At the rev-vdW-DF2 level, the band of the antisymmetric C-H stretch of CH3 bonded to Si (6 modes per cell) at the reacting site before the step O-SiMe3* + SiH(NMe2)3 → O-SiH(NMe2)2* + SiMe3(NMe2) (earlier: SiMe3(NMe2) binds at O-H and loses NMe2 as HNMe2) on Q³ α-cristobalite SiO₂(101) surface (4.9 SiOH nm⁻²) (1.6 nm² cell) shows an average length of the stretching bonds of 1.103 Å.